K4Cd2PbSn in Amm2, No. 38 by r2SCAN => volume 37.9 Å³ per atom
BaAg2Zn2 in Fmmm, No. 69 by HISS => volume 24.0 Å³ per atom
La3As2S in Immm, No. 71 by PBEsol => volume 27.2 Å³ per atom
K2Sr2Ge2O7 in P-3 by HSE06 => volume 18.7 Å³ per atom
GaB4As2P2Sb in P1, No. 1 by r2SCAN => volume 15.2 Å³ per atom
LaPdSn2 in Cmcm, No. 63 by PET-OMAD-S (machine-learned potential) => volume 24.5 Å³ per atom
Ca2BiSb in R3m, No. 160 by r2SCAN => volume 34.0 Å³ per atom
InGaAl10Sb2As10 in Fmm2, No. 42 by PBEsol => volume 24.3 Å³ per atom